First-principles data

crystal, space group, system, measured, theory, remark, result
monoclinic PtZrS₄, #10, uniaxial strain ∥ [010]: -4.5%, -, PBE+D3(BJ), -, lattice constant a 5.714 Å; lattice constant b 3.446 Å; lattice constant c 5.886 Å; density 5.942 g/cm³; mean distance to the nearest neighbour 2.438 Å; shortest distance from Pt to its first shell of neighbours 2.401 Å
Mg3CdZn2O6, P3m1, -, -, DFT (PBE), -, calculated band gap 1.67 eV
hexagonal SnCdLi₂, #187, -, -, DFT (PBEsol), -, formation energy 0.03 eV/atom
monoclinic ordered Ge₀.₂₅Si₀.₇₅O₂, #5, -, -, DFT (PBEsol), -, lattice constant a 7.096 Å; lattice constant b 7.089 Å; lattice constant c 6.988 Å; density 2.691 g/cm³; mean distance to the nearest neighbour 1.633 Å; β of the conventional cell 90.27 °
hexagonal AlNbTiC, #187, +0.5% isotropic strain within the (0001) plane, -, optB88-vdW, -, volume 14.4 Å³/atom
HfTi3NbN5, R3m, "+1% biaxial strain in the (0001) plane, other dimensions held", -, DFT (PBE), -, "density of states within about 0.2 eV of the Fermi level 0.429 states/eV per atom; energy relative to the unstrained cell 3.727 meV/atom; mean in-plane stress, positive in tension 5.935 GPa"
2H-gallium antimonide, -, in the AlSb lattice, "unstrained GaSb (zincblende, F-43m): bulk modulus = 56.35 GPa (single crystal, 300 K)", PET-OMat-S (machine-learned potential), -, bulk modulus 42 GPa
cubic aluminum antimonide, #216, uniaxial strain ∥ [110]: -0.8%, "unstrained AlSb (zincblende, F-43m): smallest direct gap = 2.22 eV (298 K, electroreflectance)", hybrid DFT (HSE06), -, calculated smallest direct gap 2.362 eV
cubic ZrPbSr₂O₆, #225, -, -, DFT (PBEsol), -, formation energy -2.55 eV/atom
orthorhombic BiCuO₂, #62, -, -, DFT (PBEsol), -, density 8.835 g/cm³; mean distance to the nearest neighbour 2.070 Å; lattice constant a 5.300 Å; lattice constant b 3.556 Å; lattice constant c 12.14 Å; mean distance from the O site to its first shell of neighbours 2.084 Å
monoclinic NiPtGeSi, #11, -, -, PET-OMat-S (machine-learned potential), -, lowest optical phonon at the zone centre (negative if imaginary) 77.36 cm⁻¹
tetragonal ordered In₀.₁₂₅Al₀.₈₇₅, #123, -, -, DFT (PBEsol), -, density 3.627 g/cm³; mean distance to the nearest neighbour 2.855 Å; lattice constant a 5.888 Å; lattice constant c 4.010 Å; mean distance from the In site to its 12 nearest neighbours 2.950 Å
trigonal ordered Cd₀.₅Hg₀.₅S₀.₅Te₀.₅, #156, -1% isotropic strain within the (0001) plane, -, DFT (PBEsol), -, lattice constant a 4.330 Å; lattice constant c 7.230 Å; density 6.687 g/cm³; mean distance to the nearest neighbour 2.598 Å; shortest distance from S to its first shell of neighbours 2.512 Å; longest distance from S to its first shell of neighbours 2.612 Å
Al5NP2As2, R3m, -, -, optB88-vdW, -, calculated band gap 0.00 eV
orthorhombic ordered Sc₀.₅In₀.₂₅Al₀.₂₅N, #47, pressurized to 10 GPa, -, DFT (PBE), -, hole mass (harmonic mean over directions) 0.421 m_e
WTiSi2, Pmm2, -, -, WC, -, density of states within about 0.2 eV of the Fermi level 0.411 states/eV per atom; mean Fermi velocity 5.843 10⁵ m/s
triclinic TiSi₂GeO₈, #2, pressurized to 4 GPa, -, GLLB-SC, -, calculated smallest direct gap 3.890 eV
tetragonal ordered Ca₀.₅Sr₀.₅SnO₃, #123, -, -, DFT (PBEsol), doubtful, hole mass (harmonic mean over directions) 0.999 m_e
In4AlP5, R3m, -, -, optB88-vdW, -, formation energy -0.31 eV/atom
cubic GaPb, #221, -, -, SCAN, -, volume 25.0 Å³/atom
tetragonal Ti₁₁MgSi₈, #83, +1.6% isotropic strain within the (001) plane, -, WC, -, density of states within about 0.4 eV of the Fermi level 0.747 states/eV per atom
ZrWSiN, R3m, -, -, DFT-LDA, -, volume 13.7 Å³/atom
tetragonal ordered Hf₀.₂₅Zr₀.₅Ti₀.₂₅O₂, #82, -, -, DFT (PBEsol), -, lattice constant a 5.010 Å; lattice constant c 10.36 Å; density 6.855 g/cm³; mean distance to the nearest neighbour 1.973 Å
monoclinic ordered Al₀.₂₅Ga₀.₇₅Sb, #8, -, -, DFT (PBE), doubtful: it includes the strain energy of another functional's geometry, formation energy -0.14 eV/atom
monoclinic FeCuRbO₂, #12, -, -, PBE+U, -, formation energy -1.14 eV/atom
tetragonal SnEuO₂S, #123, -, -, DFT (PBEsol), -, volume 16.9 Å³/atom
hexagonal AlBN₂, #187, pressurized to 4 GPa, -, PW91, -, hole mass (harmonic mean over directions) 1.792 m_e
trigonal ordered WS₀.₅SeTe₀.₅, #156, -, -, DFT-LDA, -, volume 19.8 Å³/atom
tetragonal TiSnBa₂O₆, #123, initially P4/mmm, -, SevenNet-l3i5+D3(BJ) (machine-learned potential), -, volume 13.6 Å³/atom
cubic FeCaH₃, #221, -, -, DFT-LDA, -, volume 8.0 Å³/atom
Ti5HfCN5, Cm, -0.5% uniaxial strain along [100], -, DFT (PBE), -, "density of states within about 0.4 eV of the Fermi level 0.364 states/eV per atom; energy relative to the unstrained cell 0.417 meV/atom; uniaxial stress, positive in tension -2.443 GPa"
tetragonal Ni₄Nb₅P₄, #87, -, -, DFT (PBE), -, formation energy -0.86 eV/atom